First-principles data

InScN$_2$ [P4/nmm, no. 129], (001) biaxial strain, ε = +0.75%
functional: r²SCAN
lattice strain Δd/d$_0$ of the (001) planes: -0.612 %

CoLaP [I4$_1$md, no. 109], (001) biaxial strain, ε = +1.6%
functional: r²SCAN
lattice strain Δd/d$_0$ of the (001) planes: -1.479 %

AlGa$_3$N$_4$ [I$\bar{4}$2m, no. 121], (001) biaxial strain, ε = +2.4%
functional: r²SCAN
lattice strain Δd/d$_0$ of the (001) planes: -2.661 %

BaS$_2$ (barium disulfide) [I4/mcm, no. 140], (001) biaxial strain, ε = +0.5%
functional: r²SCAN
lattice strain Δd/d$_0$ of the (001) planes: -0.337 %

VRhZn [P4/nmm], -1% biaxial strain in the (001) plane
functional: r²SCAN
lattice strain Δd/d$_0$ of the (001) planes: 1.370 %

IrIn6 [P4/mmm], -2% biaxial strain in the (001) plane
functional: r²SCAN
lattice strain Δd/d$_0$ of the (001) planes: 2.797 %

BiMgBaF [P4/nmm, no. 129], (001) biaxial strain, ε = -2%
functional: r²SCAN
lattice strain Δd/d$_0$ of the (001) planes: 2.372 %

RaLi$_2$GeSe$_4$ [I$\bar{4}$2m, no. 121], (001) biaxial strain, ε = -1.6%
functional: HSE
lattice strain Δd/d$_0$ of the (001) planes: 1.841 %

tetragonal scheelite lutetium orthoniobate, (001) biaxial strain, ε = +1%
functional: r²SCAN
lattice strain Δd/d$_0$ of the (001) planes: -0.626 %

Ir3Ga2Al [P4/mmm], +1.5% biaxial strain in the (001) plane
functional: r²SCAN
lattice strain Δd/d$_0$ of the (001) planes: -1.468 %

TiGeO$_4$ [I$\bar{4}$m2, no. 119], (001) biaxial strain, ε = -2%
functional: HSE
lattice strain Δd/d$_0$ of the (001) planes: 2.441 %

SnSiGe2 [P-4m2], -1.5% biaxial strain in the (001) plane
functional: r²SCAN
lattice strain Δd/d$_0$ of the (001) planes: 1.123 %